First-principles data

formula	case	method	remark	result
isolated Al⁰–Br⁰ atom pair	state: lowest found, energy reference: free atoms	scalar-relativistic LDA	not checked against measurements	interaction energy (1.1 Å apart) 54.93 eV; interaction energy (1.2 Å apart) 36.23 eV; interaction energy (1.3 Å apart) 22.87 eV; interaction energy (1.4 Å apart) 13.42 eV; interaction energy (1.5 Å apart) 6.860 eV; interaction energy (1.6 Å apart) 2.393 eV
isolated Ca⁰–La⁰ atom pair	state: lowest found, energy reference: free atoms	scalar-relativistic PBE0	not checked against measurements	interaction energy (0.6 Å apart) 1039.8 eV; interaction energy (0.7 Å apart) 618.7 eV; interaction energy (0.8 Å apart) 394.2 eV; interaction energy (0.9 Å apart) 263.4 eV; interaction energy (1 Å apart) 178.2 eV; interaction energy (1.1 Å apart) 119.1 eV
isolated K⁰–Sr⁰ atom pair	state: lowest found, energy reference: free atoms	scalar-relativistic ωB97M-V	not checked against measurements	interaction energy (0.25 Å apart) 7884.0 eV; interaction energy (0.3 Å apart) 5169.2 eV; interaction energy (0.35 Å apart) 3599.3 eV; interaction energy (0.4 Å apart) 2564.7 eV; interaction energy (0.45 Å apart) 1818.6 eV; interaction energy (0.5 Å apart) 1327.1 eV
an isolated pair of neutral Li and As atoms	lowest electronic state found, relative to the separate atoms	scalar-relativistic r2SCAN	not checked against measurements	interaction energy (0.1 Å apart) 6988.0 eV; interaction energy (0.125 Å apart) 4862.0 eV; interaction energy (0.15 Å apart) 3528.8 eV; interaction energy (0.2 Å apart) 2009.2 eV; interaction energy (0.25 Å apart) 1239.5 eV; interaction energy (0.3 Å apart) 819.3 eV
isolated Ag⁰–Ba⁰ atom pair	state: lowest found, energy reference: free atoms	scalar-relativistic MP2	not checked against measurements	interaction energy (0.45 Å apart) 4791.2 eV; interaction energy (0.5 Å apart) 3539.3 eV; interaction energy (0.6 Å apart) 1986.4 eV; interaction energy (0.7 Å apart) 1160.0 eV; interaction energy (0.8 Å apart) 724.4 eV; interaction energy (0.9 Å apart) 456.5 eV
an isolated pair of neutral Co and Tc atoms	lowest electronic state found, relative to the separate atoms	scalar-relativistic Hartree-Fock	not checked against measurements	interaction energy (0.6 Å apart) 1006.5 eV; interaction energy (0.7 Å apart) 539.9 eV; interaction energy (0.8 Å apart) 303.5 eV; interaction energy (0.9 Å apart) 178.8 eV; interaction energy (1 Å apart) 109.4 eV; interaction energy (1.1 Å apart) 68.26 eV
isolated Mo⁰–Hg⁰ atom pair	state: lowest found, energy reference: free atoms	scalar-relativistic CCSD(T)	not checked against measurements	interaction energy (2.4 Å apart) 0.681 eV; interaction energy (2.6 Å apart) 0.067 eV; interaction energy (2.8 Å apart) -0.160 eV
isolated Be⁰–Zr⁰ atom pair	state: lowest found, energy reference: free atoms	scalar-relativistic MP2	not checked against measurements	interaction energy (1.4 Å apart) 5.903 eV; interaction energy (1.5 Å apart) 4.017 eV; interaction energy (1.6 Å apart) 2.692 eV; interaction energy (1.8 Å apart) 1.044 eV; interaction energy (2 Å apart) 0.442 eV; interaction energy (2.2 Å apart) 0.005 eV
isolated Na⁰–Hg⁰ atom pair	state: lowest found, energy reference: free atoms	scalar-relativistic r2SCAN	not checked against measurements	interaction energy (0.6 Å apart) 744.4 eV; interaction energy (0.7 Å apart) 440.1 eV; interaction energy (0.8 Å apart) 272.8 eV; interaction energy (0.9 Å apart) 174.8 eV; interaction energy (1 Å apart) 114.3 eV; interaction energy (1.1 Å apart) 75.43 eV
isolated He⁰–Co⁰ atom pair	state: lowest found, energy reference: free atoms	scalar-relativistic r2SCAN	not checked against measurements	interaction energy (0.05 Å apart) 10722.4 eV; interaction energy (0.07 Å apart) 6760.0 eV; interaction energy (0.1 Å apart) 3984.9 eV; interaction energy (0.125 Å apart) 2802.0 eV; interaction energy (0.15 Å apart) 2067.8 eV; interaction energy (0.2 Å apart) 1218.4 eV
isolated As⁰–Hg⁰ atom pair	state: lowest found, energy reference: free atoms	scalar-relativistic ωB97M-V	not checked against measurements	interaction energy (2.4 Å apart) 0.341 eV; interaction energy (2.6 Å apart) 0.061 eV; interaction energy (2.8 Å apart) -0.032 eV
an isolated pair of neutral N and Cu atoms	lowest electronic state found, relative to the separate atoms	scalar-relativistic r2SCAN	not checked against measurements	interaction energy (1.5 Å apart) -1.532 eV